Calculated properties

The (10-10) facet of ordered TaW4.5Mo0.5 (P-3m1, No. 164) (3.9 Å thick film) was studied in HSE06, where its computed electronic band gap equals 0.0 eV.